Calculated properties

formula; space group; system; theory; A_iso(¹³C) [MHz]; dipolar ¹³C hyperfine coupling constant T (A∥ = a_iso + 2T) [MHz]; Voronoi spin population of the atom [electrons]
4H-SiC; P63mc; Mg on Si's site, 4H polytype, charge +1, spin 3/2, on the quasi-cubic site of Si, about C3v symmetry, nucleus: C with 3 Si at 1.86 Å and 1 Mg at 2.16 Å, with the most spin, mean of 4 alike; DD-PBE0 on HSE06 geometries; 10.8; 13.4; 0.435